At the HSE06 hybrid DFT level, a Cd dopant on an In site in cubic indium oxide (charge +1, spin 1, on the In site with 6 O at a mean 2.19 Å, about C2 symmetry, nucleus: In with 6 O at 2.15 to 2.27 Å, 2.27 Å from the atom with the most spin, mean of 2 alike) (remark: a lower, rearranged state exists) shows a NQCC of ¹¹⁵In of 169 MHz, a quadrupole asymmetry parameter of 0.38, a net unpaired spin inside the atomic Voronoi polyhedron of -0.005 electrons, a Ns↑ − Ns↓ in the atom's PAW sphere of -0.003 electrons and an atomic p spin population ρp (PAW sphere) of -0.004 electrons.